Within HSE06 on r2SCAN geometries, an O atom (neighbours Ga at 1.91 Å (which has 3 O), Zn at 1.95 Å (3 O), Zn at 1.97 Å (4 O), In at 2.35 Å (5 O); 2.85 Å from the defect) at an O vacancy (charge +1; the missing O was bonded to 1 In, 2 Ga and 1 Zn; nearest metals Ga at 1.9 Å, Ga at 2.1 Å, In at 2.3 Å, Zn at 2.5 Å and Ga at 2.9 Å) in InGaZnO4 in a low-density amorphous state at 4.75 g/cm³ (remark: a learned potential made the glass; this form is never the stable one in HSE06) is found to have a s-channel spin population in the atom's projector augmented-wave sphere of 0.011 electrons and a p-orbital spin population in the atom's PAW sphere of 0.035 electrons.